Calculated properties

ordered InP0.5As0.25Sb0.25 [I-4], Se_P (site 1 of 2), 1-in-10 replacement | OFR2 (remark: doubtful: it includes the strain energy of another functional's geometry) | substitution energy: -0.20 eV
alpha-AgGaO2 [R-3m], Br_O, 1-in-14 replacement | rSCAN (remark: doubtful: it includes the strain energy of another functional's geometry) | substitution energy: 4.31 eV
LaGe5 [Immm], Sn_Ge (10-fold site), 1-in-20 replacement | HSE | substitution energy: -0.04 eV
CuAl6 [I4/mmm], Ag_Cu, 1-in-5 replacement | PET-OMat-S (machine-learned potential) | substitution energy: 0.50 eV
ordered MoSe0.5Te1.5 [P2/m], As_Se, 1-in-4 replacement | r2SCAN+rVV10 (remark: doubtful) | substitution energy: 1.34 eV
Ti3InS6 [P-3m1], O_S (site 1 of 3), 1-in-24 replacement | HSE (remark: doubtful: it includes the strain energy of another functional's geometry) | substitution energy: -1.93 eV
Cu7Al [Fm-3m], Ga substituting for Al, 1 in 4 | r²SCAN | substitution energy: 0.30 eV
β-NaFeO2-type MgSiN2, Pt_Si, 1-in-8 replacement | r²SCAN | substitution energy: 8.53 eV